We ran DFT (r2SCAN) on OsRb₃S₄ [I4/mmm] and found that its a-axis lattice constant is 7.909 angstrom, its c lattice constant is 7.609 angstrom, its D_calc is 4.011 g/cc and its mean NN distance is 2.685 angstrom.